With DD-PBE0 on HSE06 geometries, we obtain for a defect pair of hafnium substituting for aluminum and a hydrogen interstitial in wurtzite AlN (charge +1, spin 1/2, about Cs symmetry, nucleus: Al with 4 N at 1.88 to 1.90 Å, 4.06 Å from the atom with the most spin) (remark: this charge is never the stable one; the isotropic part lacks core polarization) an isotropic ²⁷Al hyperfine coupling a of 20.3 MHz and an axial ²⁷Al hyperfine coupling b (A∥ = a + 2b) of 2.26 MHz.

Calculations on a defect pair of chlorine substituting for oxygen and gallium substituting for aluminum in alpha-Al2O3 in R-3c (charge +2, spin 1/2, about C1 symmetry, nucleus: Al with 6 O at 1.81 to 2.02 Å, 1.86 Å from the atom with the most spin) with HSE06 (remark: the isotropic part lacks core polarization) yield an isotropic ²⁷Al hyperfine coupling a of -27.6 MHz and an axial ²⁷Al hyperfine coupling b (A∥ = a + 2b) of 0.83 MHz.